formula & symmetry & theory & result \\
\hline
MgTaV2O6 & P1 & r2SCAN+U & B0 177 GPa \\
Cr₂NbSe₆ & C2/m, no. 12 & r2SCAN+rVV10 & heat of formation -0.77 eV atom⁻¹ \\
La4InTe2Se & P2/m & r2SCAN+rVV10 & λ at the reflectance dip 420 nm; R_min at the reflectivity dip 21 % \\
Mn4GaGeC2 & P-6m2 & DFT-r2SCAN & local magnetic moment on Ge -0.08 μB \\